{"formula": "NaOsSiO5", "sg": "C2/c, monoclinic", "xc": "r2SCAN", "computed band gap [eV]": 1.1}
{"formula": "BaInSe2Cl", "sg": "Pmc21, orthorhombic", "xc": "HSE06", "computed band gap [eV]": 2.4}
{"formula": "CaThAl4", "sg": "P6/mmm", "xc": "r2SCAN", "computed band gap [eV]": 0.0}
{"formula": "chalcopyrite LiAlTe2", "xc": "an optimally tuned hybrid with spin-orbit coupling", "computed band gap [eV]": 3.5}